Simulation summary

Formula  Space group  Theory  Result  experiment
fluorite-type AuGa2  -  r2SCAN+D4  elastic constant C44 7.22 GPa; Poisson's ratio (Hill average) 0.456; longitudinal speed of sound in a polycrystal 3.159 km/s; transverse speed of sound in a polycrystal 0.896 km/s; elastic Debye temperature 114.7 K  Debye temperature 140 K (from 197Au recoil-free fraction, Mössbauer recoil-free fraction)
hexagonal NiInSn2  P-6m2  MACE-MPA-0 (machine-learned potential)  elastic constant C44 21.95 GPa; Poisson's ratio (Hill average) 0.359; longitudinal speed of sound in a polycrystal 3.267 km/s; transverse speed of sound in a polycrystal 1.533 km/s; elastic Debye temperature 180.6 K  -
tetragonal PbCdS2  P4/mmm  MACE-MPA-0 (machine-learned potential)  elastic constant C44 19.72 GPa; Poisson's ratio (Hill average) 0.297; longitudinal speed of sound in a polycrystal 3.648 km/s; transverse speed of sound in a polycrystal 1.959 km/s; elastic Debye temperature 225.6 K  -
hexagonal ScZn2S3F  P-6m2  PET-MAD-S 1.6 (machine-learned potential)  elastic constant C44 1.49 GPa; Poisson's ratio (Hill average) 0.442  -